Calculated properties

La2W3O12 (space group C2/c), Pb substituting for W (4-fold site), 1 in 6 by hybrid DFT (HSE06) → calculated largest Eg near the Fermi energy 2.823 eV, calculated ε(lowest unoccupied) − ε(highest occupied) 2.823 eV, M_tot per cell 2 μB, highest spin moment of any atom 0.569 μB
(101) La4Sc surface (space group I4/mmm), 7.2 Å film by DFT (LDA) → E_vac − EF 3.04 eV
Li3NbO4 (space group P2/c), Pb at the Li position (site 2 of 3), 1 in 12 by hybrid DFT (HSE06) → calculated largest Eg near the Fermi energy 1.908 eV, calculated ε(lowest unoccupied) − ε(highest occupied) 1.908 eV, M_tot per cell 1 μB, highest spin moment of any atom 0.512 μB
Ti2C (space group I41/amd), Ta at the Ti position, 1 in 16 by BEEF-vdW → mean density of states in a window of roughly ±0.4 eV centred on EF 0.583 states/eV per atom
(100) Pd8Au2Te surface (space group C2/m), 13.7 Å film by BLYP → mean density of states in a window of roughly ±0.2 eV centred on EF 0.794 states/eV per atom
In3GaSe2S2 (space group Cm) by HSE06+D3(BJ) → calculated largest Eg near the Fermi energy 1.907 eV, calculated ε(lowest unoccupied) − ε(highest occupied) 1.907 eV
TiWCN (space group P3), neutral Ti vacancy (site 1 of 3), 36-atom cell by hybrid DFT (HSE06) → mean density of states in a window of roughly ±0.4 eV centred on EF 0.252 states/eV per atom
Ti3Si (space group Pm-3n) by DFT-PBEsol → mean atomic volume 15.1 Å³ per atom